Computed values

transition-state theory on r2SCAN+rVV10 predicts that the reaction Si-H + NH3 → Si-NH2 + H2 of one molecule with one Si-H bond in amorphous hydrogenated silicon-rich nitride (SiN:H) with 13 atomic percent hydrogen (simulation cell Si52N56H16) (attack at Si bearing 1 H and 3 N, leaving H attached to 1 Si, at one 1.48 Å bond selected for a low-energy TS) (remark: not checked against measurements; the glass is a bond-switching model; other bonds change too; may be several orders of magnitude too high; rough, as the saddle's unstable mode wasn't resolved; a higher saddle may lie on the way; no tunnelling or back reaction) has a reaction rate per bond at 25 °C in equilibrium with a gas reservoir at 1 bar (log10 of the value in s⁻¹) of -8.7.

transition-state theory on r2SCAN+rVV10 predicts that the reaction Sn-O + HF → Sn-F + H-O of one molecule with one Sn-O bond in ZnSnO3 in non-crystalline form (one bond chosen for a low-lying TS, d(Sn–O) = 2.05 Å, ∠Sn–O–Sn = 109° and 144° from this bond, 6 O on the attacked Sn, 3 Sn on the leaving O) (remark: not checked against measurements; a learned potential made the glass; may be several orders of magnitude too high; the search is unsure in glasses with a metal; rough, as the saddle's unstable mode wasn't resolved; the attacked bond doesn't fully break; the energy may include a settling of the glass; no tunnelling or back reaction) has a reaction rate per bond at 25 °C in equilibrium with a gas reservoir at 1 bar (log10 of the value in s⁻¹) of 7.3.